At the transition-state theory on RPBE//r2SCAN+rVV10 level, the reaction SiCl3* + H* → SiCl2* + HCl(g) (elimination from an adsorbed fragment; the group's Cl leaves with the other site's H) at neighbouring atoms of two dimers in one row (Si-SiCl3 and Si-H) on otherwise H-terminated Si(001)-(2×1) (2.36 nm² surface cell) (remark: not checked against measurements; a lower path may exist; the products lie above the transition state) shows a log10 k (k in s⁻¹) at 400 °C of -7.8, a log10 k (k in s⁻¹) at 600 °C of -2.7, a log10 k (k in s⁻¹) at 800 °C of 0.6 and a log10 k (k in s⁻¹) at 1000 °C of 2.8. At the r2SCAN+rVV10 level, a free-standing wurtzite (P6_3mc) AlN(0001) slab with 4 cation layers (2×2 cell, with 1 × (N³⁻ added on the positive face and N³⁻ taken off on the negative face) per 33 Å² cell) (remark: not checked against measurements; unsure, as the film's gap is nearly or fully closed in r2SCAN+rVV10; rough, as the bare film leaves this phase) shows an energy change relative to the bare film per pair of surface charges added (negative = favorable) of 4.663 eV. At the rev-vdW-DF2 level, the elementary step SiCl$_{2}$(CH$_{3}$)$_{2}$* + * → SiCl(CH$_{3}$)$_{2}$* + Cl* on W(110) shows a d$_{TS}$(Si-Cl), breaking bond of 2.33 Å, an abs(ν$_{imag}$) at the TS, rigid slab of 157 1/cm, a q$_{Bader}$(ads) at the TS of -0.29 e and a zero-point energy correction to the forward activation energy of -0.03 eV. At the harmonic transition-state theory on RPBE//rev-vdW-DF2 level, the reaction NH3* + O* → NH2* + OH* on Si-terminated IrSi(011) (axes b < a < c) (remark: the saddle is mainly another motion than the bond's breaking) shows a common logarithm of the rate constant of the back reaction in s⁻¹ per site, at 300 °C and unit coverages of 1.6.